First-principles data

With LAK on r2SCAN geometries, we obtain for an O atom (bonded to 1 In, 1 Ga and 1 Zn; 3.15 Å from the defect) at an O vacancy (charge 0; the missing O was bonded to 2 In and 2 Zn; nearest metals In at 1.4 Å, Zn at 2.0 Å, Zn at 2.0 Å, Zn at 3.3 Å and Ga at 3.3 Å) in amorphous InGaZnO4 (cooled at 270 K/ps) (remark: such values missed their lab check; a learned potential made the glass; the structure isn't a minimum in HSE06; includes a lasting rearrangement of the glass) a quadrupole coupling C_Q of ¹⁷O of 4.65 MHz.